Task: estimate the r2SCAN+rVV10 result for S_O near the a-HfO$_2$/monolayer MoS$_2$ interface (at a depth of 0.9 Å in amorphous HfO$_2$ from interface 2, 3-fold coordinated by Hf) (remark: one site in one model; a metastable level in HSE06; includes a wider rearrangement of the stack; not converged with the cell's size; the same calculation in HSE06 missed its lab check).
Answer: +4/+3 transition energy above the valence-band top of single-layer MoS$_2$ 1.11 eV